Calculated properties

formula & symmetry & case & method & remark & result \\
\hline
B19 MoPt & - & +3% biaxial strain in the (001) plane, other dimensions held & r2SCAN & - & electronic density of states near the Fermi level (within about 0.2 eV) 0.756 states/eV per atom; Fermi velocity averaged over the Fermi surface 3.592 10⁵ m/s; E_strained − E_unstrained 56.02 meV atom⁻¹; avg. in-plane stress (+ = tension) 18.04 GPa \\
orthorhombic CrRu3 & Pmm2 & - & r2SCAN & - & electronic density of states near the Fermi level (within about 0.2 eV) 0.961 states/eV per atom; Fermi velocity averaged over the Fermi surface 3.970 10⁵ m/s \\
monoclinic WPd2Se6 & C2/m & - & rev-vdW-DF2 & - & electronic density of states near the Fermi level (within about 0.2 eV) 0.665 states/eV per atom \\
monoclinic Pd2Cu2Ag3 & Cm & +3% biaxial strain in the (010) plane & LDA & - & electronic density of states near the Fermi level (within about 0.2 eV) 0.305 states/eV per atom \\
tetragonal PrTiGe & P4/nmm & +2.4% biaxial strain in the (100) plane & PBEsol & doubtful & electronic density of states near the Fermi level (within about 0.2 eV) 3.465 states/eV per atom; spin polarization ratio near the Fermi energy 70.98 % \\
cubic Ba2IrPdO6 & Fm-3m & on the lattice of Ba2IrNiO6 & LDA & - & electronic density of states near the Fermi level (within about 0.2 eV) 1.179 states/eV per atom \\
orthorhombic PtHg4Cu3 & Pmmm & - & r2SCAN-L & - & electronic density of states near the Fermi level (within about 0.2 eV) 0.294 states/eV per atom \\
Sc2Nb2Fe2SiGe3 & Cm & -0.75% biaxial strain in the (100) plane & r2SCAN & - & electronic density of states near the Fermi level (within about 0.2 eV) 0.639 states/eV per atom; E_strained − E_unstrained 1.510 meV atom⁻¹; avg. in-plane stress (+ = tension) -2.084 GPa \\
tetragonal Co2PtNi & P4/mmm & - & HSE06 & - & electronic density of states near the Fermi level (within about 0.2 eV) 0.249 states/eV per atom; spin polarization ratio near the Fermi energy -43.31 %; maximum local spin moment 2.167 μ_B \\
tetragonal Ni4Ru5Cu & P4/mmm & - & PBEsol & - & electronic density of states near the Fermi level (within about 0.2 eV) 1.308 states/eV per atom; G_VRH 119.6 GPa; E_VRH 313.5 GPa; c11 407.3 GPa; c12 221.4 GPa; c13 223.3 GPa \\
rhombohedral Ti2VNi3 & R-3m & +1% uniaxial strain along [1-100] & r2SCAN & - & electronic density of states near the Fermi level (within about 0.2 eV) 1.278 states/eV per atom; E_strained − E_unstrained 0.945 meV atom⁻¹; uniaxial stress (tension positive) 2.317 GPa \\
RuPd3Pt2Si3 & Amm2 & - & WC & - & electronic density of states near the Fermi level (within about 0.2 eV) 0.516 states/eV per atom \\
trigonal PtCu2Al3 & P-3m1 & - & LDA & - & electronic density of states near the Fermi level (within about 0.2 eV) 0.225 states/eV per atom \\
NbAlMo6 & P4/mmm & +4.5% biaxial strain in the (001) plane & HSE06 & - & electronic density of states near the Fermi level (within about 0.2 eV) 0.824 states/eV per atom \\
cubic perovskite SrNbO3 & Pm-3m & at 15 GPa & MS0 & - & electronic density of states near the Fermi level (within about 0.2 eV) 0.216 states/eV per atom \\
HoFe3B2 & P6/mmm & - & HISS & doubtful & electronic density of states near the Fermi level (within about 0.2 eV) 0.534 states/eV per atom \\
BaMgCu & P4/nmm & -2% biaxial strain in the (001) plane & PBEsol & - & electronic density of states near the Fermi level (within about 0.2 eV) 0.705 states/eV per atom; avg. in-plane stress (+ = tension) -0.580 GPa \\
tetragonal NbW4V5 & P4/mmm & - & HSE06 & doubtful & electronic density of states near the Fermi level (within about 0.2 eV) 0.817 states/eV per atom \\
η-AuSn4 & Ccce & - & vdW-DF3-opt1 & - & electronic density of states near the Fermi level (within about 0.2 eV) 0.449 states/eV per atom \\
monoclinic Hf2Ta3Sb4 & Cm & - & r2SCAN-L & - & electronic density of states near the Fermi level (within about 0.2 eV) 0.590 states/eV per atom \\
hexagonal CuAg6Bi2 & P-62m & on the lattice of CuAg6Sb2 & PBEsol & doubtful: the k-mesh, or the interpolation on it, may be too coarse & electronic density of states near the Fermi level (within about 0.2 eV) 0.299 states/eV per atom \\
rhombohedral Nb2Ta5 & R-3m & - & AM05 & - & electronic density of states near the Fermi level (within about 0.2 eV) 1.343 states/eV per atom \\
NaTiHfTe4 & Cm & - & HSE06 & - & electronic density of states near the Fermi level (within about 0.2 eV) 0.455 states/eV per atom \\
Mo3Nb & Cmcm & - & r2SCAN & doubtful & electronic density of states near the Fermi level (within about 0.2 eV) 0.451 states/eV per atom \\